Simulation summary

Formula & Symmetry & Functional & Remark & Result \\
\hline
CuAu$_{8}$Ga$_{2}$ intermetallic & C2/m, No. 12 & r²SCAN & - & quadrupole coupling size (Ga) 31.7 MHz; highest NQR line (Ga) 16.3 MHz \\
Sc$_{3}$MoMn$_{8}$ intermetallic & P1, No. 1 & r²SCAN & metallic, and in good metals electrons carry most of the heat & bulk over shear modulus 1.13; longitudinal sound speed 5.20 km/s; transverse sound speed 3.31 km/s; mean sound speed 3.64 km/s; Debye temperature 430 K; minimum lattice thermal conductivity 1.0 W/(m K) \\
La$_{3}$AuAl$_{3}$Sn$_{2}$ intermetallic & P$\bar{6}$2m, No. 189 & r²SCAN & - & states at the Fermi level per eV per atom of its element (La 5d) 0.68; states at the Fermi level per eV per atom of its element (La 4f) 0.083; states at the Fermi level per eV per atom of its element (Au 5d) 0.17; states at the Fermi level per eV per atom of its element (Al 3p) 0.28; states at the Fermi level per eV per atom of its element (Sn 5s) 0.023; states at the Fermi level per eV per atom of its element (Sn 5p) 0.29 \\
Cs2Ag2VTe4 & C222 & r2SCAN+rVV10 & - & states at the Fermi level 0.23 per eV per atom \\